Simulation summary

Formula  Symmetry  System  measured  Functional  Result
TaC  F-43m  (110) surface, 13.6 Å film  TaC (Fm-3m): work function = 3.8 eV  r²SCAN  work function 4.09 eV
La3LuO6  Cm  neutral oxygen-site vacancy (VO) (site 5 of 6), 30-atom cell, from the pure elements  -  SevenNet-0 (machine-learned potential)  formation energy 6.27 eV